Simulation summary

[r2SCAN+rVV10] non-crystalline SiO2 with 4.1 surface OH groups per square nanometer, reaction C5H13O2Si* + H2O → C5H14O3Si + H* at a full inhibitor layer of trimethoxy(propyl)silane (bound by Si(nPr)(OMe)3 + H* → SiC5H13O2* + CH4O; 2.8 per nm²), supercell area of 1.45 nm² (remark: one patch of a glass that a learned potential made; the slab has a lower form): Bader charge of the reacting Si atom at the transition state = 3.19 e, Bader charge of the reacting H atom at the transition state = 0.67 e